Simulation summary

## AgBiPtS₃ in No. 19
r2SCAN shifted to the HSE06 gap + SOC results
calculated offset of the absorption onset above the band gap: 0.10 eV
absorption threshold for vertical transitions at α = 10 μm⁻¹: 1.80 eV
direct contribution to the absorption coefficient at 589 nm: 23 per μm
ideal PCE at 0.5 μm absorber thickness (direct transitions only): 30.2 %

## Sc₈GaAl₂ in No. 71
DFT (r2SCAN) results
magnetic moment: 0.00 μ_B/atom

## Ba2Sr3Al5Sn in P-6m2
DFT (r2SCAN) results
plasma energy ħω_p: 2.38 eV
root-mean-square Fermi velocity: 4.13 ×10⁵ m/s
bulk resistivity × electron mean free path: 39.9 ×10⁻¹⁶ Ω m²
lowest plasma frequency ω_p: 2.33 eV
ω_p,max: 2.49 eV
resistivity × MFP along the best axis: 35.7 ×10⁻¹⁶ Ω m²

## Sc6CN2S3 in C2/m
DFT (r2SCAN) results
absorptive part of the interband relative permittivity at 0.5 eV: 0.93
absorptive part of the interband relative permittivity at 0.75 eV: 0.25
absorptive part of the interband relative permittivity at 1 eV: 0.46
absorptive part of the interband relative permittivity at 1.25 eV: 1.0
absorptive part of the interband relative permittivity at 1.5 eV: 1.0
absorptive part of the interband relative permittivity at 2 eV: 2.4

## Sr₆CaMg in No. 139
DFT (r2SCAN) results
V/N: 50.0 Å³/atom

## BaLaSb₂Se₆ in No. 14
r2SCAN+rVV10 results
bulk elastic modulus: 37 GPa

## TlPrMo2O8 in Pbcn
DFT (r2SCAN) results
electron occupation of the 6s subshell per thallium atom: 1.9
centroid of the occupied Tl 6s PDOS (E_VBM = 0): -1.91 eV
electron occupation of the 6p subshell per thallium atom: 0.4
centroid of the occupied Tl 6p PDOS (E_VBM = 0): -2.75 eV
electron occupation of the 5d subshell per praseodymium atom: 1.1
centroid of the occupied Pr 5d PDOS (E_VBM = 0): -3.08 eV

## Ag₃HBr₄ in No. 4
r2SCAN+rVV10 results
electron occupation of the 4d subshell per silver atom: 9.9
centroid of the occupied Ag 4d PDOS (E_VBM = 0): -2.74 eV
electron occupation of the 1s subshell per hydrogen atom: 0.6
centroid of the occupied H 1s PDOS (E_VBM = 0): -6.27 eV
electron occupation of the 4p subshell per bromine atom: 5.5
centroid of the occupied Br 4p PDOS (E_VBM = 0): -2.83 eV

## CaAu₈Bi₃ in No. 160
DFT (r2SCAN) results
bulk elastic modulus: 101 GPa

## LaTeCl in No. 129
r2SCAN+rVV10 shifted to the HSE06 gap results
n_o(589 nm): 3.14
RI at 589 nm (along c): 2.86

## NdAuSb in No. 194
DFT (r2SCAN) results
average Bader charge of Nd: 1.63 e
average Bader charge of Au: -0.95 e
average Bader charge of Sb: -0.68 e

## TaOIBrCl in No. 12
r2SCAN+rVV10 shifted to the HSE06 gap results
refractive index n (λ → ∞): 2.32
electronic contribution to the dielectric constant: 5.39
n(589 nm): 2.57
long-wavelength birefringence: 0.347
birefringence at 589 nm: 0.583
absorption threshold for vertical transitions at α = 1 μm⁻¹: 2.55 eV